With ωB97X-D3(BJ), we obtain for the saddle point for the gas-phase Si(CH3)(NH2)3 + NH3 → Si(NH2)4 + CH4 protonolysis reaction (singlet PES) a length of the Si-C bond being cleaved of 2.45 angstrom, a Mayer bond order of the breaking Si–C bond of 0.51, a length of the H-N bond being cleaved of 1.16 angstrom, a Mayer bond order of the breaking H–N bond of 0.59, a forming Si–N bond length of 1.87 angstrom and a MBO of the forming Si–N bond of 0.70.

Calculations on the gas-phase insertion TS for Si(CH3)4 + SiCl2 → CH3Si(CH3)2SiCl2CH3 (singlet PES) with ωB97X-D3(BJ) yield a length of the Si-C bond being cleaved of 2.24 angstrom, a Mayer bond order of the breaking Si–C bond of 0.46, a Si···Si distance (forming bond) of 2.41 angstrom, a Mayer bond order (MBO) of the Si–Si bond being formed of 0.70, a forming Si–C bond length of 2.12 angstrom and a MBO of the forming Si–C bond of 0.69.

Calculations on SiBr(CH3)3 + Al(CH3)3 → Si(CH3)4 + Al(CH3)2Br (gas-phase ligand exchange) with ωB97X-D3(BJ) yield an interatomic distance R(Si-C) of the newly created bond in the first product of 1.88 angstrom, a Mayer bond order between the newly bonded Si and C atoms in the first product of 1.12, a Hirshfeld partial charge on the Si atom of the first product of 0.39 e, a length of the new aluminum–bromine bond in the second reaction product of 2.27 angstrom, a Mayer bond order of the second product's new aluminum–bromine bond of 1.12 and a charge on the aluminum centre in the second product by Hirshfeld partitioning of 0.55 e.

Calculations on the intermediate in the aqueous cleavage of the Si-C bond of Si(OH)3-CH3 (a cluster model of a low-k organosilicate) by water (6 further explicit waters, in pure water, dissociative path; at this point: with the bond broken and nothing in its place) with B3LYP-D4/C-PCM yield a Si(central)–C(leaving) bond length of 3.171 angstrom.

Calculations on the transition structure for formation of In(CH3)2Cl and Si(CH3)4 via gas-phase ligand exchange of In(CH3)3 with SiCl(CH3)3 (singlet PES) with ωB97X-D3(BJ) yield a forming Si–C bond length of 2.50 angstrom and a MBO of the forming Si–C bond of 0.42.

Calculations on the transition state of the gas-phase reaction Al(CH3CH(CH3)O)(CH3)2 + Si(NH2)(OSiH3)3 → Al(CH3CH(CH3)O)(CH3)(NH2) + Si(CH3)(OSiH3)3 (singlet path; second reactant: a molecular model of an amino group on oxide; surface modeled: silicon oxynitride) with ωB97X-D3(BJ) yield a forming Si–C bond length of 2.05 angstrom and a MBO of the forming Si–C bond of 0.78.

Calculations on the first transition state in aqueous cleavage of the Si-C bond of Si(CH3)(OH)2-CH3 (cluster model of a low-k organosilicate) by HF2⁻ (3 further explicit waters, etchant at 1 mol/L, associative path; at this point: Si-F forms) with B3LYP-D4/C-PCM yield a Si(central)–C(leaving) bond length of 1.867 angstrom, an imaginary-mode frequency νi (magnitude) of 128 cm^-1, a forming Si–F bond distance of 2.205 angstrom and an angle between the incoming and leaving groups at the reaction center of 84 deg.

Calculations on SiClF(CH3)2 + HF → SiClF2CH3 + CH4 (gas-phase protonolysis) with ωB97X-D3(BJ) yield a length of the first reactant's silicon–carbon bond undergoing reaction of 1.85 angstrom, a Mayer bond order of the first reactant's reacting silicon–carbon bond of 1.15, a Hirshfeld atomic charge on silicon in reactant 1 of 0.45 e, a r(H-F) for the reacting bond of reactant 2 of 0.93 angstrom and a MBO of the reacting H–F bond in reactant 2 of 0.97.

Calculations on the reactant complex of the gas-phase reaction RuCp2 + Si(NH2)(OSiH3)3 → Ru(NH2)Cp + Si(OSiH3)3(cyclo[CHCHCHCHCH]) (singlet; second reactant: a molecular model of an amino group on oxide; surface modeled: silicon oxynitride) with ωB97X-D3(BJ) yield a Si–C distance (bond formed in the reaction) of 3.83 angstrom and a Si-C MBO (bond formed on reaction) of 0.00.

Calculations on the transition state of the gas-phase reaction CoCp(CO)2 + Si(OH)(OSiH3)3 → Co(OH)(CO)2 + Si(OSiH3)3(cyclo[CHCHCHCHCH]) (singlet path; second reactant: a molecular model of a lone silanol; surface modeled: silica) with ωB97X-D3(BJ) (remark: another of the model's groups binds in the highest saddle, which may lie too low) yield a forming Si–C bond length of 2.32 angstrom and a MBO of the forming Si–C bond of 0.38.

Calculations on the product complex of the gas-phase reaction CoCp(CO)2 + SiH(OSiH3)3 → CoH(CO)2 + Si(OSiH3)3(cyclo[CHCHCHCHCH]) (singlet; second reactant: a molecular model of a hydride; surface modeled: silica) with ωB97X-D3(BJ) yield a Si–C distance (bond formed in the reaction) of 1.87 angstrom and a Si-C MBO (bond formed on reaction) of 1.03.

Calculations on Si(CH2CH3)3(CH3) + Zn(C2H5)2 → Si(CH2CH3)4 + Zn(C2H5)(CH3) (gas-phase ligand exchange) with ωB97X-D3(BJ) yield a length of the first reactant's silicon–carbon bond undergoing reaction of 1.88 angstrom, a Mayer bond order of the first reactant's reacting silicon–carbon bond of 1.16, a Hirshfeld atomic charge on silicon in reactant 1 of 0.37 e, a r(Zn-C) for the reacting bond of reactant 2 of 1.96 angstrom, a MBO of the reacting Zn–C bond in reactant 2 of 0.97 and a Zn Hirshfeld charge (reactant 2) of 0.48 e.

With B3LYP-D4/C-PCM, we obtain for the second transition state in the aqueous oxidation of the Si-C bond of Si(OH)2F-CH3 (a cluster model of a low-k organosilicate) by H2SO5 (3 further explicit waters, etchant at 1 mol/L, its parts already together, multistep oxidation; at this point: C-O forms, Si-C breaks, O-O breaks and H transfer) a Si(central)–C(leaving) bond length of 1.975 angstrom and an imaginary-mode frequency νi (magnitude) of 560 cm^-1.

Calculations on the transition structure for formation of Al(C2H5)2Cl and Si(CH2CH3)(CH3)3 via gas-phase ligand exchange of Al(C2H5)3 with SiCl(CH3)3 (singlet PES) with ωB97X-D3(BJ) yield a forming Si–C bond length of 2.58 angstrom and a MBO of the forming Si–C bond of 0.34.

With B3LYP-D4/C-PCM, we obtain for the intermediate in the aqueous cleavage of the Si-C bond of Si(OH)3-CF3 (a cluster model of a low-k film, as made or after a plasma) by acid hydrolysis with H3O⁺ (3 further explicit waters, etchant at 1 mol/L, associative path; at this point: adduct) a Si(central)–C(leaving) bond length of 2.009 angstrom.

With ωB97X-D3(BJ), we obtain for the transition state of the gas-phase reaction MoH2Cp2 + SiH(NH2)3 → MoH3Cp + Si(NH2)3(cyclo[CHCHCHCHCH]) (triplet path; second reactant: a molecular model of a hydride on nitride; surface modeled: silicon nitride) (remark: another of the model's groups binds in the highest saddle, which may lie too low) a forming Si–C bond length of 2.49 angstrom and a MBO of the forming Si–C bond of 0.29.